Simulation summary

RbBr2Cl (space group P-1), I substituting for Cl, 1 in 6 / HISS / calculated largest E_g near the Fermi energy 3.579 eV / calculated energy of the lowest unoccupied state relative to the highest occupied state 3.579 eV
In2GaAl3As6 (space group P3m1), B substituting for In (site 2 of 2), 1 in 8 / hybrid DFT (HSE06) / calculated largest E_g near the Fermi energy 1.168 eV / calculated energy of the lowest unoccupied state relative to the highest occupied state 1.168 eV
MgHgS2 (space group R-3m) / hybrid DFT (HSE06) / calculated largest E_g near the Fermi energy 2.510 eV / calculated energy of the lowest unoccupied state relative to the highest occupied state 2.510 eV
F7K3Zn2 (space group I4/mmm), Ca incorporated on the K sublattice (CaK) (12-fold site), sublattice concentration 1/6 / hybrid DFT (HSE06) / calculated largest E_g near the Fermi energy 6.022 eV / calculated energy of the lowest unoccupied state relative to the highest occupied state 0.000 eV
Al4AsGa2Sb5 (space group Pmm2) / LAK / calculated largest E_g near the Fermi energy 1.089 eV / calculated energy of the lowest unoccupied state relative to the highest occupied state 1.089 eV
GeMnO5Y (space group P-1), Sb incorporated on the Ge sublattice (SbGe), sublattice concentration 1/4 / DFT-PBEsol / calculated largest E_g near the Fermi energy 0.370 eV / calculated energy of the lowest unoccupied state relative to the highest occupied state 0.370 eV
MgZn7O8 (space group R3m) / DD-r²SCANH / calculated largest E_g near the Fermi energy 3.470 eV / calculated energy of the lowest unoccupied state relative to the highest occupied state 3.470 eV
BaLaNO (space group Pca21), neutral La vacancy (VLa), calculated in a cell of 32 atoms / HSE06+SOC / calculated largest E_g near the Fermi energy 1.265 eV / calculated energy of the lowest unoccupied state relative to the highest occupied state 1.265 eV / net spin magnetization integrated over the cell 2.986 μB / maximum atom-resolved spin moment 0.546 μB / largest orbital moment magnitude on any atom 0.029 μB